Calculated properties

Q: What does PBE0-D3(BJ)//ωB97X-D3(BJ) give for the gas-phase ligand exchange Co(tmeda)Cl2 + SiH(CH3)3 → CoH(tmeda)Cl + SiCl(CH3)3 (tmeda: tetramethylethylenediamine) (remark: not checked against measurements)?
A: The activation enthalpy at 298 K (from separated reactants, quartet path) is 93.5 kJ/mol.

Q: What does ωB97M-V//ωB97X-D3(BJ) give for Sb(N(CH₃)₂)3(g) + NH₂(g) → Sb(CH₃NCH₂)(N(CH₃)₂)2(g) + NH₃(g) (remark: this method missed its lab check on activation energies)?
A: The activation enthalpy at 298 K (from separated reactants, doublet path) is 12.2 kJ/mol.

Task: estimate the r2SCAN-D4//ωB97X-D3(BJ) result for the protonolysis reaction Ta(CH₃O)₅(g) + N₂H₄(g) → Ta(NH₂NH)(CH₃O)₄(g) + CH₃OH(g) (remark: the same calculation in ωB97M-V missed its lab check on activation energies; the saddle lies below the separated products).
Answer: activation enthalpy at 298 K (from separated reactants, singlet path) -0.9 kJ/mol

Q: What does r2SCAN-D4//ωB97X-D3(BJ) give for the protonolysis reaction W(CH₃)₆(g) + N₂H₄(g) → W(NH₂NH)(CH₃)₅(g) + CH₄(g) (remark: the same calculation in ωB97M-V missed its lab check on activation energies)?
A: The activation enthalpy at 298 K (from separated reactants, singlet path) is 46.9 kJ/mol.

Q: What does PW6B95-D3(BJ)//ωB97X-D3(BJ) give for the gas-phase abstraction MoH2Cp2 + F → MoHCp2 + HF (remark: the same calculation in ωB97M-V missed its lab check on activation energies)?
A: The activation enthalpy at 298 K (from separated reactants, doublet path) is -196.5 kJ/mol.

Q: What does r2SCAN-D4//ωB97X-D3(BJ) give for vapor-phase H₂S addition to MoOCl₄ producing Mo(OH)(SH)Cl₄ (remark: not checked against measurements)?
A: The activation enthalpy at 298 K (from separated reactants, singlet path) is 102.3 kJ/mol.

Task: estimate the r2SCAN-D4//ωB97X-D3(BJ) result for the gas-phase protolysis HfI4 + CH3SH → Hf(CH3S)I3 + HI (remark: the same calculation in ωB97M-V missed its lab check on activation energies).
Answer: activation enthalpy at 298 K (from separated reactants, singlet path) 57.8 kJ/mol

Task: estimate the r2SCAN-D4//ωB97X-D3(BJ) (ωB97X-V for some structures) result for the protonolysis reaction WH(O)F₃(g) + H₂(g) → WH₂(O)F₂(g) + HF(g) (remark: the same calculation in ωB97M-V missed its lab check on activation energies).
Answer: activation enthalpy at 298 K (from separated reactants, singlet path) 147.5 kJ/mol

Q: What does r2SCAN-D4//ωB97X-D3(BJ) give for the protolysis reaction TaBr₅(g) + CH₃CH(CH₃)OH(g) → Ta(CH₃CH(CH₃)O)Br₄(g) + HBr(g) (remark: the same calculation in ωB97M-V missed its lab check on activation energies)?
A: The activation enthalpy at 298 K (from separated reactants, singlet path) is -24.4 kJ/mol.

Q: What does r2SCAN-D4//ωB97X-D3(BJ) give for the protolysis reaction HfI₄(g) + CH₃CH(CH₃)OH(g) → Hf(CH₃CH(CH₃)O)I3(g) + HI(g) (remark: the same calculation in ωB97M-V missed its lab check on activation energies)?
A: The activation enthalpy at 298 K (from separated reactants, singlet path) is -11.6 kJ/mol.

Q: What does r2SCAN-D4//ωB97X-D3(BJ) give for the gas-phase protolysis SiH(CH3)3 + CH3C(O)OH → Si(CH3)3(OC(CH3)(O)) + H2 (remark: the same calculation in ωB97M-V missed its lab check on activation energies)?
A: The activation enthalpy at 298 K (from separated reactants, singlet path) is 88.2 kJ/mol.

Task: estimate the PBE0-D3(BJ)//ωB97X-D3(BJ) result for the gas-phase abstraction Ru(PhEt)(chd) + F → Ru(cyclo[C(CH2CH2)CHCHCHCHCH])(chd) + HF (PhEt: ethylbenzene, chd: 1,3-cyclohexadiene) (remark: the same calculation in ωB97M-V missed its lab check on activation energies).
Answer: activation enthalpy at 298 K (from separated reactants, doublet path) -100.8 kJ/mol

Task: estimate the PW6B95-D3(BJ)//ωB97X-D3(BJ) result for the protonolysis reaction MoO₂I₂(g) + H₂O₂(g) → MoO₂(OOH)I(g) + HI(g) (remark: the same calculation in ωB97M-V missed its lab check on activation energies).
Answer: activation enthalpy at 298 K (from separated reactants, singlet path) 45.2 kJ/mol

Task: estimate the ωB97M-V//ωB97X-D3(BJ) result for the gas-phase abstraction Cu(Me-amd) + NH2 → Cu(CH3NC(CH2)NCH3) + NH3 (Me-amd: N,N'-dimethylacetamidinate) (remark: this method missed its lab check on activation energies).
Answer: activation enthalpy at 298 K (from separated reactants, doublet path) -11.2 kJ/mol

Q: What does PW6B95-D3(BJ)//ωB97X-D3(BJ) give for the gas-phase abstraction WH2Cp2 + CF3 → WHCp2 + CHF3 (remark: the same calculation in ωB97M-V missed its lab check on activation energies; strong spin-orbit coupling is left out)?
A: The activation enthalpy at 298 K (from separated reactants, doublet path) is -13.8 kJ/mol.

Task: estimate the CCSD(T)//ωB97X-D3(BJ) result for the protonolysis reaction Al(C₂H₅)₂(NH₂)(g) + NH₃(g) → Al(C₂H₅)(NH₂)₂(g) + C₂H₆(g) (remark: the same calculation in ωB97M-V missed its lab check on activation energies).
Answer: activation enthalpy at 298 K (from separated reactants, singlet path) 35.9 kJ/mol